formula; system; functional; remark; initial-state ΔBE(O 1s) vs. the O mean in the defect-free film [eV]; initial-state O 1s core-level shift (CLS) from the same atom's binding energy in the pristine structure [eV]
non-crystalline In-Zn oxide of metal composition In:Zn = 2:1; "O atom (bonded to 3 In and 1 Zn; 3.38 Å from the defect) at interstitial H (charge +1; as a hydroxyl; nearest metals Zn at 2.5 Å, In at 2.6 Å, In at 2.7 Å, In at 3.1 Å and Zn at 3.1 Å)"; r2SCAN; "not checked against measurements; a learned potential made the glass; includes a lasting rearrangement of the glass; without the cell's charged background, about 0.2 eV higher per unit of positive charge; with the core hole its sign may differ"; -0.15; 0.05
amorphous InGaZnO4; "O atom (bonded to 1 In and 2 Ga; 2.56 Å from the defect) at an O vacancy holding one H (charge -1; as H on metal; the missing O was bonded to 1 In, 1 Ga and 1 Zn; nearest metals Ga at 1.7 Å, Zn at 1.7 Å, In at 2.4 Å, Ga at 2.6 Å and In at 2.9 Å)"; r2SCAN; "not checked against measurements; a learned potential made the glass; it may ionize in a larger cell; metals trap two of the electrons, and in HSE06 such forms are almost never as stable as charge +1; without the cell's charged background, about 0.2 eV higher per unit of positive charge; with the core hole its sign may differ"; -0.37; -0.17
amorphous 1:3:6 indium-gallium-zinc oxide; "O atom (bonded to 1 Ga and 3 Zn; 2.94 Å from the defect) at an O vacancy holding two H (charge 0; as two H on metals; the missing O was bonded to 4 Zn; nearest metals Zn at 1.8 Å, Zn at 2.1 Å, Zn at 2.4 Å, Zn at 2.8 Å and Ga at 3.4 Å)"; r2SCAN; "not checked against measurements; a learned potential made the glass; with the core hole its sign may differ"; 0.46; 0.15
non-crystalline Ga-Zn oxide of metal composition Ga:Zn = 5:1; "O atom (bonded to 2 Ga and 1 Zn; 3.78 Å from the defect) at an O vacancy (charge 0; the missing O was bonded to 2 Ga and 1 Zn; nearest metals Ga at 1.3 Å, Zn at 1.8 Å, Ga at 2.4 Å, Ga at 2.9 Å and Zn at 3.5 Å)"; r2SCAN; "not checked against measurements; a learned potential made the glass; with the core hole its sign may differ"; -0.51; 0.00
non-crystalline In-Ga oxide of metal composition In:Ga = 1:5; "O atom (bonded to 1 In and 2 Ga; 2.70 Å from the defect) at an O vacancy holding one H (charge +1; as H on metal; the missing O was bonded to 1 In and 2 Ga; nearest metals Ga at 1.7 Å, Ga at 1.8 Å, In at 2.6 Å, Ga at 3.3 Å and In at 3.7 Å)"; r2SCAN; "not checked against measurements; a learned potential made the glass; without the cell's charged background, about 0.2 eV higher per unit of positive charge; with the core hole its sign may differ"; -0.44; -0.01
non-crystalline In-Ga oxide of metal composition In:Ga = 1:1; "O atom (bonded to 1 In and 2 Ga; 2.60 Å from the defect) at an O vacancy (charge 0; the missing O was bonded to 3 In and 1 Ga; nearest metals Ga at 1.6 Å, In at 2.1 Å, In at 2.6 Å, In at 2.6 Å and Ga at 3.6 Å)"; r2SCAN; "not checked against measurements; a learned potential made the glass; with the core hole its sign may differ"; 0.68; 0.24
non-crystalline Ga-Zn oxide of metal composition Ga:Zn = 2:1; "O atom (bonded to 3 Ga; 3.71 Å from the defect) at interstitial H (charge -1; as a hydroxyl; nearest metals Ga at 2.4 Å, Zn at 2.5 Å, Zn at 2.7 Å, Ga at 3.2 Å and Ga at 3.2 Å)"; r2SCAN; "not checked against measurements; a learned potential made the glass; metals trap two of the electrons; without the cell's charged background, about 0.2 eV higher per unit of positive charge; with the core hole its sign may differ"; 0.57; -0.07
amorphous 1:1:4 indium-gallium-zinc oxide; "O atom (bonded to 1 In and 2 Ga; 2.96 Å from the defect) at an O vacancy holding one H (charge -1; as H on metal; the missing O was bonded to 1 Ga and 2 Zn; nearest metals Zn at 1.4 Å, Ga at 1.8 Å, Zn at 2.0 Å, Zn at 3.4 Å and In at 3.6 Å)"; r2SCAN; "not checked against measurements; a learned potential made the glass; it may ionize in a larger cell; metals trap two of the electrons, and in HSE06 such forms are almost never as stable as charge +1; without the cell's charged background, about 0.2 eV higher per unit of positive charge; with the core hole its sign may differ"; -0.43; -0.32
non-crystalline Ga-Zn oxide of metal composition Ga:Zn = 1:2; "O atom (bonded to 1 Ga and 2 Zn; 3.15 Å from the defect) at an O vacancy (charge +2; the missing O was bonded to 1 Ga and 2 Zn; nearest metals Zn at 2.0 Å, Ga at 2.0 Å, Zn at 2.2 Å, Ga at 3.2 Å and Zn at 3.2 Å)"; r2SCAN; "not checked against measurements; a learned potential made the glass; includes a lasting rearrangement of the glass; without the cell's charged background, about 0.2 eV higher per unit of positive charge; with the core hole its sign may differ"; -0.18; 0.13
non-crystalline Ga-Zn oxide of metal composition Ga:Zn = 1:1; "O atom (bonded to 1 Ga and 3 Zn; 3.53 Å from the defect) at interstitial H (charge -1; as a hydroxyl; nearest metals Zn at 2.4 Å, Ga at 2.4 Å, Zn at 2.4 Å, Zn at 2.6 Å and Ga at 3.2 Å)"; r2SCAN; "not checked against measurements; a learned potential made the glass; metals trap two of the electrons; includes a lasting rearrangement of the glass; without the cell's charged background, about 0.2 eV higher per unit of positive charge; with the core hole its sign may differ"; -0.03; -0.37
amorphous 4:1:1 indium-gallium-zinc oxide; "O atom (neighbours Zn at 2.03 Å (which has 5 O), In at 2.05 Å (4 O), In at 2.11 Å (4 O); 2.75 Å from the defect) at an O vacancy holding two H (charge 0; as two H on metals; the missing O was bonded to 4 In; nearest metals In at 2.1 Å, In at 2.2 Å, In at 2.3 Å, In at 2.4 Å and Ga at 3.2 Å)"; r2SCAN; "not checked against measurements; a learned potential made the glass; with the core hole its sign may differ"; 0.00; 0.36
amorphous In-Ga-Zn oxide (In:Ga:Zn = 1:4:1); "O atom (bonded to 3 Ga; 3.82 Å from the defect) at an O vacancy holding one H (charge +1; as H on metal; the missing O was bonded to 2 Ga and 1 Zn; nearest metals Ga at 1.7 Å, Ga at 2.2 Å, Zn at 2.7 Å, Ga at 2.9 Å and Ga at 3.5 Å)"; r2SCAN; "not checked against measurements; a learned potential made the glass; without the cell's charged background, about 0.2 eV higher per unit of positive charge; with the core hole its sign may differ"; 0.58; -0.03
amorphous In-Ga-Zn oxide (In:Ga:Zn = 2:1:1); "O atom (bonded to 1 In, 1 Ga and 1 Zn; 2.49 Å from the defect) at interstitial H (charge -1; as a hydroxyl; nearest metals Ga at 2.4 Å, In at 2.5 Å, Ga at 2.7 Å, Zn at 2.7 Å and In at 2.7 Å)"; r2SCAN; "not checked against measurements; a learned potential made the glass; metals trap two of the electrons, and in HSE06 such forms are almost never as stable as charge +1; includes a lasting rearrangement of the glass; without the cell's charged background, about 0.2 eV higher per unit of positive charge; with the core hole its sign may differ"; -0.15; -0.10
non-crystalline In-Zn oxide of metal composition In:Zn = 1:5; "O atom (bonded to 2 In and 2 Zn; 3.00 Å from the defect) at an O vacancy holding one H (charge -1; as H on metal; the missing O was bonded to 2 In and 1 Zn; nearest metals In at 1.7 Å, Zn at 1.8 Å, In at 2.6 Å, Zn at 2.8 Å and In at 3.0 Å)"; r2SCAN; "not checked against measurements; a learned potential made the glass; it may ionize in a larger cell; metals trap two of the electrons, and in HSE06 such forms are almost never as stable as charge +1; without the cell's charged background, about 0.2 eV higher per unit of positive charge; with the core hole its sign may differ"; 0.22; -0.35
amorphous In-Ga-Zn oxide (In:Ga:Zn = 3:2:1); "O atom (bonded to 2 In and 1 Zn; 3.61 Å from the defect) at interstitial H (charge +1; as a hydroxyl; nearest metals Zn at 2.4 Å, In at 2.5 Å, Zn at 2.5 Å, Ga at 2.6 Å and Zn at 2.7 Å)"; r2SCAN; "not checked against measurements; a learned potential made the glass; without the cell's charged background, about 0.2 eV higher per unit of positive charge; with the core hole its sign may differ"; 0.00; 0.18
amorphous In-Ga-Zn oxide (In:Ga:Zn = 3:1:2); "O atom (neighbours Zn at 1.98 Å (which has 4 O), Zn at 2.04 Å (4 O), In at 2.18 Å (5 O), In at 2.26 Å (5 O); 2.41 Å from the defect) at an O vacancy (charge +2; the missing O was bonded to 2 In and 1 Zn; nearest metals Zn at 2.2 Å, In at 2.6 Å, In at 2.6 Å, Zn at 2.9 Å and In at 3.1 Å)"; r2SCAN; "not checked against measurements; a learned potential made the glass; without the cell's charged background, about 0.2 eV higher per unit of positive charge; with the core hole its sign may differ"; 0.93; 0.54